| formula | space group | system | theory | remark | average C–C bond length over 2 bonds to the defect C [Å] | d(O–C) at the defect [Å] |
|---|---|---|---|---|---|---|
| 4H-SiC | P63mc | interstitial C next to interstitial O, 4H polytype, charge +2, Cs symmetry | PBEsol at r2SCAN's lattice | further local modes may be missing | 1.410 | 1.450 |